First-principles data

crystal  space group  case  method  remark  result
perovskite-phase BaZrO3 with 1 zinc and 2 tantalum co-substituted for zirconium in every 8 formula units  -  lowest arrangement found, stress-free, space group P4/mmm, pseudocubic axes a ≤ b ≤ c  r2SCAN+rVV10  not checked against measurements; its symmetry isn't settled  unit-cell dimension a 4.136 Å; lattice constant b 4.167 Å; c lattice parameter 4.167 Å; cell volume divided by the number of formula units 71.81 Å3; mean interoctahedral B–X–B bond angle 180.0 degrees
amorphous oxide of In and Zn in the atomic ratio 1:2  -  In atom (with a share of the trapped electrons; neighbours O at 2.11, 2.17, 2.20 and 2.20 Å; nearest metal Zn at 3.02 Å; 2.08 Å from the defect) at an O vacancy (charge 0; the missing O was bonded to 2 In and 2 Zn; nearest metals Zn at 1.7 Å, In at 2.1 Å, In at 2.1 Å, Zn at 2.7 Å and Zn at 3.3 Å)  r2SCAN  such values missed their lab check, which had only other elements; a learned potential made the glass; it may ionize in a larger cell  ¹¹⁵In C_Q 224 MHz; electric-field-gradient (EFG) asymmetry η 0.76
cubic scandium oxide  -  nitrogen-for-oxygen substitution next to a fluorine-for-oxygen substitution, in its lowest form at each charge  r2SCAN  not checked against measurements  P_min (q = 0), lowest principal value of the elastic dipole tensor Pij (P > 0 for expansion) 2.8 eV; intermediate eigenvalue of the elastic dipole tensor in charge state 0 (positive for lattice expansion) 3.6 eV; elastic dipole tensor, max. principal value (q = 0, > 0 for expansion) 5.3 eV
gaseous MoOCl(NEtMe)  -  name: chloro(ethylmethylamido)oxomolybdenum  binary-encounter-Bethe (BEB) theory on G0W0 levels//ωB97X-D3(BJ)  not checked against measurements; a ground state's spin is unsure  electron-impact total ionization cross section (TICS) at 50 eV 20.1 Å²; electron-impact total ionization cross section (TICS) at 70 eV 21.3 Å²; electron-impact total ionization cross section (TICS) at 100 eV 20.8 Å²; electron-impact total ionization cross section (TICS) at 200 eV 16.6 Å²; electron-impact total ionization cross section (TICS) at 500 eV 9.80 Å²; electron-impact total ionization cross section (TICS) at 1000 eV 5.96 Å²
m-zirconia  -  vacant oxygen site next to a chlorine-for-oxygen substitution, charge +1, on the O site with 3 Zr at 2.05 to 2.16 Å, atom: Zr with 5 O at 2.06 to 2.24 Å and 1 Cl at 2.53 Å, 2.1 Å from the defect  r2SCAN ΔSCF  such values missed their lab check, which had only other elements  Zr 3d BE shift vs. pristine crystal -0.65 eV; Zr 3d initial-state CLS vs. defect-free bulk 0.15 eV; screening contribution to the Zr 3d binding-energy shift with respect to the pristine crystal -0.80 eV
pristine Si(100) in the p(2×2) asymmetric-dimer structure  -  one impact of a neutral 25 eV Xe atom, incident along the normal, on a line that passes 1.79 Å from Si at the top and 0.84 Å from Si 1.4 Å below the top, slab at 0 K  r2SCAN molecular dynamics  not checked against measurements; one trajectory, not a mean  kinetic energy of the scattered Xe 2.09 eV; reflected Xe energy as a percentage of its incident energy 8.4 %; polar emission angle of reflected xenon, measured from the target normal 11 degrees; change in flight direction of the Xe projectile on reflection 169 degrees
AbBcA BaCcB to AbBcA CbAaC sliding transition in a bilayer of α-In2Se3-type Al2Te3 with the fourfold sides outward  -  sites lettered from the bottom, anions in capitals  LDA  not checked against measurements  lattice const. (fixed to the 1L value) 4.035 Å; change in the electrostatic potential jump, upper minus lower vacuum -129.5 mV; half the magnitude of the change in 2D out-of-plane polarization on switching 0.573 pC/m; ideal interlayer shear strength 346 MPa; 2D elastic stiffness c11 (single layer) 80.4 N/m; 2D elastic stiffness c12 (single layer) 27.4 N/m
baddeleyite-type hafnium oxide  -  interstitial copper next to a lanthanum-for-hafnium substitution, net spin 1 μB at charge +1 and 0 μB at charge 0  HSE06  one vibration describes it poorly; such values missed their lab check  S (q = +1, from the q = 0 geometry) 71; effective vibrational energy ħΩ of the charge +1 state along the +1/0 configuration coordinate 23 meV; S (q = 0, from the q = +1 geometry) 69; effective vibrational energy ħΩ of the charge 0 state along the +1/0 configuration coordinate 18 meV; luminescence band width at 0 K for capture of an electron by the defect with charge +1 0.44 eV
Si2H6* dissociation to SiH3SiH2* + H* on the (112) face of Si-terminated tetragonal MoSi2 carrying 1.8 C6H6 per nm²  -  1.65 nm² cell  harmonic transition-state theory on optB88-vdW//rev-vdW-DF2  the same calculation in rev-vdW-DF2 missed its lab check on clean surfaces' barriers; DFT didn't follow the whole path  200 °C forward rate constant, log10(k/s⁻¹) 7.4; 300 °C forward rate constant, log10(k/s⁻¹) 8.1; 400 °C forward rate constant, log10(k/s⁻¹) 8.6; log10 of the reactive uptake coefficient at 300 °C, excluding site blocking by the layer -1.9
trinickel aluminide  Pm-3m, no. 221  Br trapped at a vacancy of Al, Br next to 12 Ni, including the vacancy's formation, Br taken from Br2 gas, removed Al referred to the pure element  r2SCAN+rVV10 on rescaled r2SCAN geometries  not checked against measurements; run without spin, though r2SCAN would give the crystal moments  solution energy without ZPE correction 4.13 eV; E_sol incl. r2SCAN ZPE 4.13 eV
amorphous oxide of In and Ga in the atomic ratio 2:1  -  In atom (with a share of the trapped electrons; neighbours O at 2.16, 2.19, 2.20 and 2.30 Å; nearest metal In at 2.77 Å; 4.82 Å from the defect) at interstitial H (charge -1; as a hydroxyl; nearest metals In at 2.4 Å, In at 2.5 Å, In at 2.5 Å, In at 2.6 Å and Ga at 3.0 Å)  LAK on r2SCAN geometries  such values missed their lab check, which had only other elements; a learned potential made the glass; metals trap two of the electrons, and in HSE06 such forms are almost never as stable as charge +1; includes a lasting rearrangement of the glass  ¹¹⁵In C_Q 129 MHz; electric-field-gradient (EFG) asymmetry η 0.16
the reaction CH3CH2I* → CH2CH2I* + H* on Mo(110) precovered with 8.9 Cl per nm²  -  1.12 nm² cell  RPBE//rev-vdW-DF2  the layer rearranges into a higher form than its reference, and a lower one may exist; the barrier may be too high, as the path starts above the reactants' lowest state  activation barrier for the back reaction starting from separately adsorbed products 0.30 eV
3C-SiC (F-43m) with B on 1.56% of the Si sites (7.6×10²⁰ cm⁻³)  -  periodic array of neutral dopants, at the undoped r2SCAN lattice, no spin-orbit coupling  HSE06 on r2SCAN geometries  not checked against measurements  hole–dopant scattering potential (rms matrix element × cell volume) for states 0.62 Å⁻¹ apart and 0.14 eV from the band edge 22 eV Å³
α-Al2O3  R-3c  Zn on Al's site next to interstitial H, net spin 0 μB at charge 0 and 1 μB at charge -1, in a metastable form at charge 0  DD-r2SCAN  one charge is never the lowest (negative U); one vibration describes it poorly; from an extrapolated curve; such barriers missed their lab check, and real ones can be far lower  Eb,n (classical, CC diagram, q = 0 before capture) 0.26 eV; Marcus barrier for electron capture in charge state 0 0.15 eV
aqueous conversion of [Fe(C6H5O2)(H2O)4]⁺ (octahedral, quintet, ligand bound by 1 phenolic O and 1 phenolic OH, protonated at coordinated phenolic O) to [Fe(C6H5O2)(H2O)3]⁺ (trigonal bipyramidal, quintet, ligand bound by 1 phenolic O and 1 phenolic OH, protonated at coordinated phenolic O)  -  balanced by liquid water; ligand, in any protonation state: catecholate  LC-ωPBE-D3(BJ)/SMD//B3LYP-D4 with no outer waters  not checked against measurements  standard Gibbs energy change (ΔG°, 25 °C) 7.1 kJ mol⁻¹
2H-WSe2  P63/mmc  Cl on Se's site next to Mo on W's site, 2H polytype, at the measured lattice, charge +1  r2SCAN  such values missed their lab check, which had only other elements  initial-state shift in Se 3d core-electron binding energy (ΔCEBE) from its perfect-crystal value, for a single atom 2.6 Å from the defect center 0.44 eV; W 4f binding-energy shift from the defect-free crystal in the initial-state approximation (average of 2 atoms 2.6 Å from the defect center) 0.67 eV; Se 3d binding-energy shift from the defect-free crystal in the initial-state approximation (average of 2 atoms 2.7 Å from the defect center) 0.39 eV; W 4f binding-energy shift from the defect-free crystal in the initial-state approximation (average of 2 atoms 3.5 Å from the defect center) 0.39 eV; Se 3d binding-energy shift from the defect-free crystal in the initial-state approximation (average of 4 atoms 3.5 Å from the defect center) 0.41 eV; selenium 3d initial-state chemical shift in binding energy, referenced to the perfect lattice and averaged over the 2 atoms in the lower-valued of 2 distinct sets lying 4.2 Å from the centre of the defect 0.39 eV
I/Ir(100) with 3.4 I atoms nm⁻² adsorbed on the originally clean surface  -  1.18 nm² cell  rev-vdW-DF2//r2SCAN+rVV10  r2SCAN+rVV10 missed its lab check on level shifts  φ 4.15 eV; work function change upon surface modification -1.66 eV
gas-phase reaction Mo(NH2)2Cl2 + NH3 → Mo(NH2)3Cl + HCl  -  -  ωB97X-D3(BJ)  -  ΔS_rxn at 298 K and 1 bar -6.9 J/(mol K); ΣZPE(products) − ΣZPE(reactants) -8.5 kJ mol⁻¹
O vacancy with added N near the amorphous Al2O3/amorphous InGaZnO4 interface  -  0.2 Å into the amorphous InGaZnO4 from interface 1  HISS  one site in one model; shallow levels aren't counted; the defect moves or rebonds away from this site; includes a wider rearrangement of the stack; a more oxidized form may be more stable; its depth differs with its charge  stable charge state at the VBM of amorphous InGaZnO4 5 e
the gas-phase protolysis GaH(C2H5)2 + H2 → GaH2(C2H5) + C2H6  -  -  transition-state theory with Eckart tunneling on PW6B95-D3(BJ)//ωB97X-D3(BJ)  the same calculation in ωB97M-V missed its lab check on rates  decadic logarithm of the reaction rate constant in cm³ per molecule per second at 100 °C in the high-pressure limit -29.3; decadic logarithm of the reaction rate constant in cm³ per molecule per second at 200 °C in the high-pressure limit -25.9; decadic logarithm of the reaction rate constant in cm³ per molecule per second at 300 °C in the high-pressure limit -23.6; decadic logarithm of the reaction rate constant in cm³ per molecule per second at 400 °C in the high-pressure limit -21.9
GaN(10-10), with one NH2 on each top Ga and one H on each top N  -  etch step *Ga + *NH2 + HF(g) + NH3(g) → *Ga-F + NH3(g) + NH3(g) (HF turning NH2 into NH3, with NH3 as the proton's relay), 0.99 nm² cell  r2SCAN+rVV10  -  calculated energy gap Eg of the thin slab with its surface states prior to the reaction 2.56 eV; calculated gap between the highest occupied and lowest unoccupied levels of the thin slab, surface states included, after the step and loss of any gaseous product 2.57 eV
bare Ta(110)  -  ordered monolayer of the phosphonic acid C12H11O3P (R-PO(OH)2 → RPO3H* + ½ H2, R = biphenyl-4-yl), 3.72 molecules per nm², 2 per cell  rev-vdW-DF2  this kind of calculation missed its lab check; such changes were mostly too negative  overlayer-induced change in work function ΔW -2.35 eV
bimolecular surface reaction of Al(CH3)2 and RhCl(CO)2 adsorbates to Al(CH3)2Cl and Rh(CO)2 adsorbates on the (111) face of rhodium  -  -  harmonic transition-state theory on rev-vdW-DF2  this method missed its lab check on barriers; a ligand is bound by another atom than usual  log10 of the reverse rate constant in s⁻¹ at 300 °C, per site at unit coverages 10.8
SiH3Cl adsorbed on Ni/Si-terminated NiSi(111) precovered with 1.9 Me-amd per nm²  -  1.54 nm² cell, Me-amd: N,N'-dimethylacetamidinate  optB88-vdW//rev-vdW-DF2  the same calculation in rev-vdW-DF2 missed its lab check on clean surfaces; an adsorbed state may be short-lived; the search may have missed a lower arrangement of the layer; the clean surface's cell may differ in width  shift in adsorption energy vs. the clean surface (positive if weaker) -0.19 eV